We ran r2SCAN on a freestanding 0.74 nm (111) film of nickel monoaluminide (Pm3̄m, no. 221) (9 atomic layers, Al-terminated on both sides, ordered F adlayer of 7.1 atoms/nm² on the top surface) (remark: not checked against measurements) and found that its adsorption energy per F atom (against ½ F2, negative if bound, without zero-point energy) is -4.55 eV.
When a freestanding 0.75 nm (100) film of ruthenium monoaluminide (Pm3̄m, no. 221) (5 atomic layers, Al-terminated on both sides, ordered F adlayer of 5.6 atoms/nm² on the top surface) is calculated with PBEsol on rescaled r2SCAN geometries (remark: not checked against measurements), the adsorption energy per F atom (against ½ F2, negative if bound, without zero-point energy) is -4.48 eV.
We ran r2SCAN on a freestanding 0.77 nm (100) film of nickel monosilicide (Pnma, no. 62) (slab of 12 atomic layers cleaved to leave Si 0.87 Å above the underlying Ni plane on each face, upper face carrying an ordered array of 5.4 F adatoms per nm²) (remark: not checked against measurements) and found that its adsorption energy per F atom (against ½ F2, negative if bound, without zero-point energy) is -4.40 eV.
We ran r2SCAN on a freestanding 1.12 nm (110) film of molybdenum (Im3̄m, no. 229) (5 atomic planes, ordered array of 7.1 F adatoms per nm² on the upper surface) (remark: not checked against measurements) and found that its adsorption energy per F atom (against ½ F2, negative if bound, without zero-point energy) is -4.30 eV.
We ran PBEsol on rescaled r2SCAN geometries on a freestanding 1.78 nm (111) film of iridium (Fm3̄m, no. 225) (8 atomic planes, ordered array of 7.8 F adatoms per nm² on the upper surface) (remark: not checked against measurements) and found that its adsorption energy per F atom (against ½ F2, negative if bound, without zero-point energy) is -2.36 eV.
When a free-standing 0.67 nm thick (110) film of Rh (Fm-3m) (5 atomic layers, with 9.8 F atoms/nm² adsorbed in an ordered layer on the top face) is calculated with RPBE on rescaled r2SCAN geometries (remark: not checked against measurements), the adsorption energy per F atom (against ½ F2, negative if bound, without zero-point energy) is -2.29 eV.
When a free-standing 1.12 nm thick (10-10) film of MoP (P-6m2) (8 atomic layers, unlike faces with the top one P-terminated, with 9.7 F atoms/nm² adsorbed in an ordered layer on the top face) is calculated with r2SCAN (remark: not checked against measurements), the adsorption energy per F atom (against ½ F2, negative if bound, without zero-point energy) is -3.32 eV.
When a freestanding 1.24 nm (111) film of copper (Fm3̄m, no. 225) (6 atomic planes, ordered array of 9 F adatoms per nm² on the upper surface) is calculated with PBEsol on rescaled r2SCAN geometries (remark: not checked against measurements), the adsorption energy per F atom (against ½ F2, negative if bound, without zero-point energy) is -2.69 eV.
When a freestanding 0.75 nm (110) film of cobalt disilicide (Fm3̄m, no. 225) (4 atomic planes, ordered array of 5 F adatoms per nm² on the upper surface) is calculated with RPBE on rescaled r2SCAN geometries (remark: not checked against measurements), the adsorption energy per F atom (against ½ F2, negative if bound, without zero-point energy) is -3.51 eV.